First-principles data

Compound & Space group & Case & Functional & Result \\
\hline
RbHS & I4/m & - & DFT-r2SCAN & lowest optical-branch frequency at the BZ center (negative for an imaginary mode) 45.61 1/cm; ε_∞ (isotropic average) 3.115; orientationally averaged refractive index in the long-wavelength limit 1.765 \\
ordered Cs0.2K0.8Cl & Immm & - & PET-OMat-S (machine-learned potential) & lowest optical-branch frequency at the BZ center (negative for an imaginary mode) 38.02 1/cm \\
Zn3Ga5 & R-3m & - & MACE-MPA-0 (machine-learned potential) & lowest optical-branch frequency at the BZ center (negative for an imaginary mode) -27.95 1/cm \\
C6H4ClNO2 & P1 & at 3 GPa & r²SCAN+D3(BJ) & lowest optical-branch frequency at the BZ center (negative for an imaginary mode) 90.06 1/cm \\
Rb2SrSnS4 (rubidium strontium tin sulfide) & I-42m & - & DFT-r2SCAN & lowest optical-branch frequency at the BZ center (negative for an imaginary mode) 56.69 1/cm; ε_∞ (isotropic average) 4.024; orientationally averaged refractive index in the long-wavelength limit 2.006; linear birefringence (e-ray index minus o-ray index) 0.079 \\
Mg-Y-Au-Ga compound MgYAuGa & F-43m & - & MACE-MPA-0 (machine-learned potential) & lowest optical-branch frequency at the BZ center (negative for an imaginary mode) 78.51 1/cm \\
CaZnSi2N4 & I-4 & - & SevenNet-0 (machine-learned potential) & lowest optical-branch frequency at the BZ center (negative for an imaginary mode) 153.9 1/cm \\
BaAg2Al3 & P6/mmm & - & PET-OMat-S (machine-learned potential) & lowest optical-branch frequency at the BZ center (negative for an imaginary mode) 82.40 1/cm \\
Au2SbTe & P-6m2 & - & DFT-PBEsol & lowest optical-branch frequency at the BZ center (negative for an imaginary mode) 45.46 1/cm \\
AgCuAsO4 & I-4 & - & DFT-r2SCAN & lowest optical-branch frequency at the BZ center (negative for an imaginary mode) 77.76 1/cm \\
Mg-Y-Sn compound MgYSn2 & P4/mmm & [001]–[110] shear strain: +1.5% & DFT-HSE06 & lowest optical-branch frequency at the BZ center (negative for an imaginary mode) 84.91 1/cm \\
Ga2In5As2Sb5 & R3m & - & DFT-PBEsol & lowest optical-branch frequency at the BZ center (negative for an imaginary mode) 21.36 1/cm \\
Y6N3S2O & C2/m & - & SevenNet-l3i5 (machine-learned potential) & lowest optical-branch frequency at the BZ center (negative for an imaginary mode) 100.2 1/cm \\
KY2BiO6 (potassium yttrium bismuth oxide) & R3 & at 8 GPa & r²SCAN+D3(BJ) & lowest optical-branch frequency at the BZ center (negative for an imaginary mode) 115.0 1/cm; ε_∞ (isotropic average) 3.964; orientationally averaged refractive index in the long-wavelength limit 1.991; linear birefringence (e-ray index minus o-ray index) -0.067 \\
Ta2W2O11 (tantalum tungsten oxide) & R-3m & - & MACE-MPA-0+D3(BJ) (machine-learned potential) & lowest optical-branch frequency at the BZ center (negative for an imaginary mode) 39.59 1/cm \\
ordered Mo0.75W0.25O3 & Cm & (001)-plane biaxial strain: +2.4%, cell clamped out of plane & DFT-r2SCAN & lowest optical-branch frequency at the BZ center (negative for an imaginary mode) 71.61 1/cm; ε_∞ (isotropic average) 4.744; orientationally averaged refractive index in the long-wavelength limit 2.178 \\